Calculations on an F atom (bonded to Ti, and to Rh of the surface; one of 3 alike) of intact adsorbed TiF4 on clean Rh(111) (surface coverage 1.01 nm⁻²) with r2SCAN on r2SCAN+rVV10 geometries yield a ground-state Bader charge of F of -0.68 e, a Bader atomic charge q(F) in the core-hole final state, hole charge counted of -0.03 e, an adsorbate Bader electron gain in the core-hole state (overstates charge transfer) of 0.50 and a highest minus lowest initial-state F 1s core-level shift (CLS) among like atoms of 0.26 eV.

Calculations on an F atom (bonded to Mo; F-Mo 1.82 Å; one of 2 alike) of intact adsorbed MoF6 on clean m-HfO$_{2}$(-111) (surface coverage 0.76 nm⁻²) with r2SCAN on r2SCAN+rVV10 geometries (remark: at best metastable, as a reacted form is lower; less sure, as electrons probably drifted into a level that the hole pulls down) yield a Bader atomic charge q(F) in the core-hole final state, hole charge counted of 0.06 e and an adsorbate Bader electron gain in the core-hole state (overstates charge transfer) of 0.42.

Calculations on an F atom (bonded to Si and Ti of the surface; one of 2 alike) of reacted octafluorocyclobutane (split into F (on Ti), C4F5 (on Ti) and 2 × F (on Si and Ti)) on bare (001) surface of C54-TiSi$_{2}$ (surface coverage 0.64 nm⁻²) with r2SCAN on r2SCAN+rVV10 geometries (remark: the thin slab distorts; the surface is metastable, as it has a lower form; other products may be lower) yield a ground-state Bader charge of F of -0.87 e, a Bader atomic charge q(F) in the core-hole final state, hole charge counted of -0.12 e, an adsorbate Bader electron gain in the core-hole state (overstates charge transfer) of 0.30 and a highest minus lowest initial-state F 1s core-level shift (CLS) among like atoms of 0.07 eV.

With r2SCAN on r2SCAN+rVV10 geometries, we obtain for an F atom (bonded to Si of the surface) of reacted atomic F (bonded to the surface, from which CH3 came loose) on amorphous SiO$_{2}$ surface with Si-CH$_{3}$ species at an areal density of 4.1 nm⁻² (surface coverage 0.69 nm⁻²) (remark: one small patch, and a learned potential made the glass; other products may be lower) a ground-state Bader charge of F of -0.84 e, a Bader atomic charge q(F) in the core-hole final state, hole charge counted of -0.01 e and an adsorbate Bader electron gain in the core-hole state (overstates charge transfer) of 0.17.